Simulation summary

Sn3ZrS3Se5 [P3m1] was studied in HSE06 (remark: doubtful: it includes the strain energy of another functional's geometry), where its formation energy equals -0.69 eV/atom.

tetragonal AgCuAlInSe4 [I-4, #82] was studied in r2SCAN, where its formation energy equals -0.63 eV/atom.

Within r²SCAN+D3(BJ), TiP2O6F2 [P-3] is found to have a formation energy of -2.85 eV/atom.

trigonal Sr2CdZnO2Se2 [P3m1, #156] was studied in r2SCAN, where its formation energy equals -1.93 eV/atom.

Within SCAN+rVV10, Sc5AsS4 [Immm] is found to have a formation energy of -2.06 eV/atom.

orthorhombic Ir6GaAl5 [Cmmm, #65] was studied in r²SCAN+rVV10 (remark: doubtful: it includes the strain energy of another functional's geometry), where its formation energy equals -0.91 eV/atom.

Within r²SCAN+rVV10, Ge6SnTe8 [R-3] is found to have a formation energy of -0.01 eV/atom.

Within SCAN, orthorhombic MgHg2Zn2Te5 [Imm2, #44] (remark: doubtful: it includes the strain energy of another functional's geometry) is found to have a formation energy of -0.43 eV/atom.

Within LAK, tetragonal Pb4CaO5 [I4/m, #87] (remark: doubtful: it includes the strain energy of another functional's geometry) is found to have a formation energy of -1.71 eV/atom.

RbAgHgS2 [I-4m2] was studied in mBEEF, where its formation energy equals -0.51 eV/atom.

monoclinic CaBiO2Br [C2/m, #12] was studied in MACE-MPA-0 (machine-learned potential), where its formation energy equals -1.96 eV/atom.

Within HSE06, orthorhombic B4Al3Sb4As3 [Imm2, #44] (remark: doubtful: it includes the strain energy of another functional's geometry) is found to have a formation energy of 0.16 eV/atom.

trigonal Pd4In3Sn2Sb [P3m1, #156] was studied in PET-OMat-S (machine-learned potential), where its formation energy equals -0.40 eV/atom.

tetragonal TiAuIn2 [P4/mmm, #123] was studied in MACE-MPA-0 (machine-learned potential), where its formation energy equals -0.22 eV/atom.

monoclinic MgIn [C2/m, #12] was studied in TPSS (remark: doubtful: it includes the strain energy of another functional's geometry), where its formation energy equals -0.08 eV/atom.

In4As3Sb [P-4m2] was studied in PBEsol, where its formation energy equals -0.16 eV/atom.

Within LDA, tetragonal Zr5Se4 [I4/m, #87] (remark: doubtful: it includes the strain energy of another functional's geometry) is found to have a formation energy of -1.23 eV/atom.

Within r2SCAN, tetragonal In2SiO [I-42d, #122] is found to have a formation energy of -0.49 eV/atom.

Within PET-MAD-S 1.6+D3(BJ) (machine-learned potential), tetragonal CaSbTe2F [P4/nmm, #129] is found to have a formation energy of -1.68 eV/atom.

Within LDA, orthorhombic Sr2Au3Ag4 [Fmmm, #69] (remark: doubtful: it includes the strain energy of another functional's geometry) is found to have a formation energy of -0.32 eV/atom.

Within PBEsol, monoclinic CoTa2Ge2 [C2/m, #12] is found to have a formation energy of -0.35 eV/atom.

Within HSE06, tetragonal InGa2BP4 [P-42m, #111] (remark: doubtful: it includes the strain energy of another functional's geometry) is found to have a formation energy of -0.25 eV/atom.

Within SevenNet-0 (machine-learned potential), rhombohedral W2ZnC [R-3m, #166] (remark: doubtful: it relaxed to a cell whose proportions differ from the given one's by over 8%) is found to have a formation energy of 0.10 eV/atom.

rhombohedral Sn3Ge4S3Se4 [R3m, #160] was studied in r2SCAN (remark: doubtful: it includes the strain energy of another functional's geometry), where its formation energy equals -0.23 eV/atom.